| crystal | space group | method | remark | Debye temperature (elastic) [K] |
|---|---|---|---|---|
| GaPdLa | P-6m2 | PBEsol | - | 168.2 |
| ScAg2CsP2O8 | P-3m1 | HSE12 | - | 400.4 |
| MgLa2Ca | P4mm | PBEsol | - | 198.2 |
| Ta2AlLuO8 | Imm2 | PBEsol | - | 498.2 |
| SnGaZn2Sr | Imm2 | r2SCAN | - | 280.4 |
| VGeBi | I4mm | PBEsol | - | 274.2 |
| TiZnSc2O6 | R-3 | PBEsol | - | 574.6 |
| Rh3Ni2 | C2/m | PBEsol | - | 482.8 |
| RhTiSi | Pnma | r2SCAN | - | 518.3 |
| NbAlO4 | Pnc2 | PBEsol | - | 615.8 |
| Zr2VIn | P4/mmm | HSE06 | - | 270.1 |
| In3BSbAs3 | Amm2 | PBEsol | - | 259.8 |
| NaGeP | R3m | vdW-DF | - | 323.3 |
| Zn3CdSe3Te | R3m | PBEsol | - | 231.4 |
| CuSbS | Pmn21 | r2SCAN | - | 234.8 |
| GaMn2Cr | Fm-3m | SOGGA | doubtful | 510.0 |
| Al6PAs5 | C222 | PET-MAD-S 1.6 (machine-learned potential) | - | 402.2 |
| TiAuIn2 | P4/mmm | HSE06 | - | 254.4 |
| Zn7CdTe8 | P3m1 | PBEsol | - | 211.6 |
| SrPbS2O8 | P-3m1 | PBEsol | - | 261.1 |
| GaB2P3 | Imm2 | PET-MAD-S 1.6 (machine-learned potential) | - | 720.6 |
| Ba2Sr2P2O | I4/mmm | HSE06 | - | 290.9 |
| GaCuHf | P-6m2 | PBEsol | - | 367.4 |
| ScPbO2F | P21/m | r2SCAN | - | 262.0 |